First-principles data

Within r2SCAN ΔSCF, a Zn atom (neighbours O at 1.93, 1.94, 1.97 and 2.11 Å; nearest metal Ga at 3.08 Å; 2.49 Å from the defect) at interstitial H (charge +1; as a hydroxyl; nearest metals Zn at 2.5 Å, Zn at 2.5 Å, In at 2.7 Å, Ga at 3.0 Å and Ga at 3.0 Å) in a-InGaZnO₄ (cooling rate 270 K/ps) (remark: not checked against measurements; a learned potential made the glass; without the cell's charged background, about 0.2 eV higher per unit of positive charge) is found to have a core-electron binding energy shift ΔCEBE of Zn 2p from the Zn mean in the defect-free film of 0.44 eV.
A Zn atom (neighbours O at 1.95, 1.95, 1.98 and 2.10 Å; nearest metal Ga at 2.98 Å) in amorphous multicomponent oxide with In, Ga and Zn cations in a mole ratio of 3:1:2 (melt-quench model no. 3, without defects) was studied in LAK ΔSCF on r2SCAN geometries (remark: not checked against measurements; a learned potential made the glass), where its core-electron binding energy shift ΔCEBE of Zn 2p from the Zn mean in the defect-free film equals -0.07 eV.
Within r2SCAN ΔSCF, a Zn atom (neighbours O at 1.91 and 1.93 Å; H at 1.64 Å; nearest metal Zn at 2.57 Å; 1.64 Å from the defect) at an O vacancy holding one H (charge -1; as H on metal; the missing O was bonded to 4 Zn; nearest metals Zn at 1.1 Å, Zn at 1.6 Å, Zn at 2.2 Å, Zn at 3.2 Å and Zn at 3.3 Å) in amorphous multicomponent oxide with In, Ga and Zn cations in a mole ratio of 1:1:4 (remark: not checked against measurements; a learned potential made the glass; metals trap two of the electrons, and in HSE06 such forms are almost never as stable as charge +1; includes a lasting rearrangement of the glass; without the cell's charged background, about 0.2 eV higher per unit of positive charge) is found to have a core-electron binding energy shift ΔCEBE of Zn 2p from the Zn mean in the defect-free film of 0.28 eV.
The metal atom (of those within 4 Å) whose 1s level changes most at an O vacancy (charge +2) in amorphous multicomponent oxide with In, Ga and Zn cations in a mole ratio of 5:1:6 was studied in LAK ΔSCF on r2SCAN geometries (remark: not checked against measurements; a learned potential made the glass; without the cell's charged background, about 0.2 eV higher per unit of positive charge; some sites include a lasting rearrangement of the glass), where its mean Zn 2p core-level binding-energy shift over 8 Zn sites (relative to the Zn mean in the defect-free film) equals 0.41 eV, its Zn 2p XPS binding-energy shift from the element's average in the defect-free film (lowest of 8 sites occupied by Zn) equals -0.33 eV and its Eb(Zn 2p, highest of 8 Zn sites) − Eb(Zn 2p, defect-free film mean) equals 0.91 eV.
Within r2SCAN ΔSCF, a Zn atom (neighbours O at 1.95, 2.00 and 2.03 Å; H at 1.69 Å; nearest metal In at 2.85 Å; 1.69 Å from the defect) at interstitial H (charge -1; as H on metal; nearest metals Zn at 1.7 Å, In at 1.9 Å, Ga at 2.9 Å, Zn at 3.4 Å and Zn at 3.5 Å) in amorphous multicomponent oxide with In, Ga and Zn cations in a mole ratio of 1:1:2 (remark: not checked against measurements; a learned potential made the glass; usually not the lowest form at this charge; without the cell's charged background, about 0.2 eV higher per unit of positive charge) is found to have a core-electron binding energy shift ΔCEBE of Zn 2p from the Zn mean in the defect-free film of 0.38 eV.
Within r2SCAN ΔSCF, a Zn atom (with a share of the trapped electrons; neighbours O at 1.95 and 1.96 Å; H at 2.00 Å; nearest metal Zn at 2.46 Å; 1.44 Å from the defect) at an O vacancy holding one H (charge -1; as H on metal; the missing O was bonded to 4 Zn; nearest metals Zn at 1.4 Å, Zn at 1.6 Å, Zn at 1.8 Å, Zn at 2.2 Å and Zn at 3.6 Å) in amorphous Ga-Zn oxide (Ga:Zn = 1:5) (remark: not checked against measurements; a learned potential made the glass; metals trap two of the electrons, and in HSE06 such forms are almost never as stable as charge +1; without the cell's charged background, about 0.2 eV higher per unit of positive charge) is found to have a core-electron binding energy shift ΔCEBE of Zn 2p from the Zn mean in the defect-free film of 0.26 eV.
Within LAK ΔSCF on r2SCAN geometries, a Zn atom (with a share of the trapped electrons; neighbours O at 1.94 and 2.10 Å; nearest metal Zn at 2.40 Å; 4.4 Å from the defect) at an O vacancy holding one H (charge -1; as H on metal; the missing O was bonded to 2 In and 2 Zn; nearest metals Zn at 1.8 Å, In at 2.0 Å, In at 2.3 Å, Zn at 2.4 Å and Zn at 3.3 Å) in amorphous In-Zn oxide (In:Zn = 1:3) (remark: not checked against measurements; a learned potential made the glass; it may ionize in a larger cell; metals trap two of the electrons, and in HSE06 such forms are almost never as stable as charge +1; without the cell's charged background, about 0.2 eV higher per unit of positive charge) is found to have a core-electron binding energy shift ΔCEBE of Zn 2p from the Zn mean in the defect-free film of 0.20 eV.
Within HSE06 ΔSCF on r2SCAN geometries, a Zn atom (neighbours O at 1.97, 2.01 and 2.11 Å; H at 1.66 Å; nearest metal Zn at 2.64 Å; 1.66 Å from the defect) at interstitial H (charge -1; as H on metal; nearest metals Zn at 1.7 Å, Zn at 1.9 Å, Zn at 2.3 Å, Zn at 2.8 Å and Zn at 3.0 Å) in amorphous Ga-Zn oxide (Ga:Zn = 1:1) (remark: not checked against measurements; a learned potential made the glass; usually not the lowest form at this charge; includes a lasting rearrangement of the glass; without the cell's charged background, about 0.2 eV higher per unit of positive charge) is found to have a core-electron binding energy shift ΔCEBE of Zn 2p from the Zn mean in the defect-free film of 0.38 eV.
A Zn atom (with a share of the trapped electrons; neighbours O at 1.88, 2.04 and 2.25 Å; nearest metal In at 2.86 Å; 1.59 Å from the defect) at an O vacancy (charge 0; the missing O was bonded to 2 In and 2 Zn; nearest metals Zn at 1.6 Å, In at 1.9 Å, In at 2.2 Å, Zn at 2.4 Å and In at 3.5 Å) in amorphous multicomponent oxide with In, Ga and Zn cations in a mole ratio of 2:1:1 was studied in r2SCAN ΔSCF (remark: not checked against measurements; a learned potential made the glass), where its core-electron binding energy shift ΔCEBE of Zn 2p from the Zn mean in the defect-free film equals 0.48 eV.
Within LAK ΔSCF on r2SCAN geometries, a Zn atom (neighbours O at 1.99, 2.03, 2.06, 2.12 and 2.18 Å; nearest metal Ga at 2.90 Å) in amorphous multicomponent oxide with In, Ga and Zn cations in a mole ratio of 2:1:2 (melt-quench model no. 1, without defects) (remark: not checked against measurements; a learned potential made the glass) is found to have a core-electron binding energy shift ΔCEBE of Zn 2p from the Zn mean in the defect-free film of -0.21 eV.
Within LAK ΔSCF on r2SCAN geometries, a Zn atom (neighbours O at 1.93, 2.00 and 2.02 Å; H at 1.69 Å; nearest metal Zn at 3.06 Å; 1.69 Å from the defect) at an O vacancy holding one H (charge +1; as H on metal; the missing O was bonded to 3 In and 1 Zn; nearest metals Zn at 2.1 Å, In at 2.1 Å, In at 2.6 Å, In at 3.1 Å and In at 3.2 Å) in amorphous In-Zn oxide (In:Zn = 1:2) (remark: not checked against measurements; a learned potential made the glass; without the cell's charged background, about 0.2 eV higher per unit of positive charge) is found to have a core-electron binding energy shift ΔCEBE of Zn 2p from the Zn mean in the defect-free film of -0.04 eV.
The complex formed by F substituting for O and Zn substituting for Al in α-Al₂O₃ (charge 0, atom: Zn with 5 O at 1.89 to 2.22 Å and 1 F at 2.36 Å, part of the defect) was studied in PBEsol ΔSCF on r2SCAN geometries (remark: such values missed their lab check, which had only other elements), where its Zn 2p core-level binding energy shift relative to substitutional Zn on the Al site in charge state -1 equals 0.73 eV.
Within r2SCAN ΔSCF, the metal atom (of those within 4 Å) whose 1s level changes most at an O vacancy (charge +2) in amorphous In-Ga-Zn oxide (In:Ga:Zn = 1:3:2) (remark: not checked against measurements; a learned potential made the glass; without the cell's charged background, about 0.2 eV higher per unit of positive charge; most sites include a lasting rearrangement of the glass) is found to have a mean Zn 2p core-level binding-energy shift over 9 Zn sites (relative to the Zn mean in the defect-free film) of 0.30 eV, a Zn 2p XPS binding-energy shift from the element's average in the defect-free film (lowest of 9 sites occupied by Zn) of -0.57 eV, an Eb(Zn 2p, highest of 9 Zn sites) − Eb(Zn 2p, defect-free film mean) of 1.22 eV, a Zn 2p BE shift vs. the defect-free film's Zn mean (average of the 3 sites with 3 O as bonded neighbors) of 0.83 eV and a Zn 2p BE shift vs. the defect-free film's Zn mean (average of the 4 sites with 4 O as bonded neighbors) of -0.13 eV.
A Zn atom (neighbours O at 1.95, 1.99 and 2.03 Å; H at 1.63 Å; nearest metal Zn at 2.79 Å; 1.63 Å from the defect) at interstitial H (charge -1; as H on metal; nearest metals Zn at 1.6 Å, Zn at 1.7 Å, In at 2.6 Å, In at 2.7 Å and In at 3.5 Å) in amorphous multicomponent oxide with In, Ga and Zn cations in a mole ratio of 3:1:1 was studied in LAK ΔSCF on r2SCAN geometries (remark: not checked against measurements; a learned potential made the glass; usually not the lowest form at this charge; includes a lasting rearrangement of the glass; without the cell's charged background, about 0.2 eV higher per unit of positive charge), where its core-electron binding energy shift ΔCEBE of Zn 2p from the Zn mean in the defect-free film equals -0.21 eV.
A Zn atom (bonded to 1 H at 1.80 Å and 3 O at 1.90 to 2.15 Å; bonded to the added H; 0.1 Å into the amorphous InGaZn4O7 from the interface) at an O vacancy with added 2 H (charge +2; 0.1 Å into the amorphous Al2O3 from the interface) in a stack of Al₂O₃ on InGaZn₄O₇ (both amorphous) was studied in HSE06 ΔSCF (remark: atoms' shifts narrowly missed their lab check; one small model of the interface; includes a wider rearrangement of the stack; atoms move off their sites), where its XPS binding-energy shift of Zn 2p from the same atom's defect-free value equals 0.75 eV.
The complex formed by substitutional S and substitutional Zn in diamond cubic Si (charge 0, atom: Zn with 3 Si at 2.34 Å and 1 S at 2.61 Å, part of the defect) was studied in PBEsol ΔSCF on r2SCAN geometries (remark: such values missed their lab check, which had only other elements; one k-point can split like atoms by about 0.3 eV), where its Zn 2p core-level binding energy shift relative to substitutional Zn on the Si site in charge state -2 equals 0.93 eV.
A Zn atom (with a share of the trapped electrons; neighbours O at 1.95, 2.02 and 2.27 Å; nearest metal In at 2.60 Å; 3.53 Å from the defect) at interstitial H (charge -1; as a hydroxyl; nearest metals Zn at 2.4 Å, Zn at 2.5 Å, Zn at 2.6 Å, Ga at 2.6 Å and Zn at 3.0 Å) in amorphous In-Ga-Zn oxide (In:Ga:Zn = 1:3:6) was studied in r2SCAN ΔSCF (remark: not checked against measurements; a learned potential made the glass; metals trap two of the electrons, and in HSE06 such forms are almost never as stable as charge +1; includes a lasting rearrangement of the glass; without the cell's charged background, about 0.2 eV higher per unit of positive charge), where its core-electron binding energy shift ΔCEBE of Zn 2p from the Zn mean in the defect-free film equals -0.03 eV.
Within LAK ΔSCF on r2SCAN geometries, a Zn atom (neighbours O at 1.98, 2.01, 2.03 and 2.05 Å; nearest metal Zn at 3.14 Å; 2.38 Å from the defect) at interstitial H (charge +1; as a hydroxyl; nearest metals Zn at 2.3 Å, Zn at 2.4 Å, Zn at 2.4 Å, In at 2.5 Å and Ga at 3.0 Å) in amorphous multicomponent oxide with In, Ga and Zn cations in a mole ratio of 4:2:3 (remark: not checked against measurements; a learned potential made the glass; without the cell's charged background, about 0.2 eV higher per unit of positive charge) is found to have a core-electron binding energy shift ΔCEBE of Zn 2p from the Zn mean in the defect-free film of 0.77 eV.
Within r2SCAN ΔSCF, the complex formed by N substituting for O and a vacancy on the O sublattice in wurtzite ZnO (charge +1, atom: Zn with 1 N at 1.86 Å and 2 O at 1.93 Å, 1.9 Å from the defect) (remark: such values missed their lab check, which had only other elements) is found to have a Zn 2p core-level shift relative to the perfect crystal of 0.58 eV, a Zn 2p BE shift due to initial-state effects, relative to the perfect lattice of 1.14 eV and a ΔEB(Zn 2p) due to final-state effects (vs. the pristine host) of -0.56 eV.
Within HSE06 ΔSCF on r2SCAN geometries, interstitial Zn in zinc blende SiGe (space group F4̄3m, #216) (an ordered alloy, charge 0, atom: Zn with 4 Si at 2.47 Å and 6 Ge at 2.82 to 2.84 Å, part of the defect) (remark: such values missed their lab check, which had only other elements; one k-point can split like atoms by about 0.3 eV) is found to have a Zn 2p core-level binding energy shift relative to substitutional Zn on the Si site in charge state -2 of 1.43 eV.
A Zn atom (neighbours O at 1.93, 1.99 and 2.09 Å; H at 1.72 Å; nearest metal Zn at 2.71 Å; 1.72 Å from the defect) at interstitial H (charge -1; as H on metal; nearest metals Zn at 1.7 Å, Zn at 1.8 Å, Zn at 1.9 Å, Ga at 3.1 Å and Ga at 3.5 Å) in a-GaZnO (Ga:Zn = 2:1) was studied in r2SCAN ΔSCF (remark: not checked against measurements; a learned potential made the glass; usually not the lowest form at this charge; includes a lasting rearrangement of the glass; without the cell's charged background, about 0.2 eV higher per unit of positive charge), where its core-electron binding energy shift ΔCEBE of Zn 2p from the Zn mean in the defect-free film equals 0.07 eV.
A Zn atom (neighbours O at 1.84, 1.87 and 1.91 Å; nearest metal Zn at 3.02 Å; 3.52 Å from the defect) at interstitial H (charge +1; as a hydroxyl; nearest metals Zn at 2.3 Å, Zn at 2.5 Å, In at 2.6 Å, Zn at 2.9 Å and In at 2.9 Å) in a-InZnO (In:Zn = 1:1) was studied in r2SCAN ΔSCF (remark: not checked against measurements; a learned potential made the glass; without the cell's charged background, about 0.2 eV higher per unit of positive charge), where its core-electron binding energy shift ΔCEBE of Zn 2p from the Zn mean in the defect-free film equals 0.56 eV.
Within PBEsol ΔSCF on HSE06 geometries, a Zn atom (bonded to 4 O at 1.96 to 2.04 Å; 1.9 Å from the defect's centre; 1.2 Å into the amorphous HfO2 from the interface) at an O vacancy with added 2 F (charge +2; 0.9 Å into the amorphous HfO2 from the interface) in a stack of amorphous HfO2 on amorphous InGaZnO4 (remark: atoms' shifts narrowly missed their lab check; one small model of the interface; includes a wider rearrangement of the stack; atoms move off their sites) is found to have a XPS binding-energy shift of Zn 2p from the same atom's defect-free value of 0.51 eV, a ΔEB^initial(Zn 2p) vs. the same atom without the defect of 0.62 eV and a screening part of the defect-induced Zn 2p core-level shift (same atom, with vs. without the defect) of -0.11 eV.
Within HSE06 ΔSCF on r2SCAN geometries, a Zn atom (neighbours O at 1.87, 1.87 and 2.04 Å; nearest metal Ga at 3.18 Å; 2.24 Å from the defect) at an O vacancy (charge +2; the missing O was bonded to 1 Ga and 3 Zn; nearest metals Zn at 2.2 Å, Zn at 2.4 Å, Ga at 2.7 Å, Zn at 2.9 Å and In at 3.5 Å) in amorphous multicomponent oxide with In, Ga and Zn cations in a mole ratio of 1:2:1 (remark: not checked against measurements; a learned potential made the glass; without the cell's charged background, about 0.2 eV higher per unit of positive charge) is found to have a core-electron binding energy shift ΔCEBE of Zn 2p from the Zn mean in the defect-free film of 0.95 eV.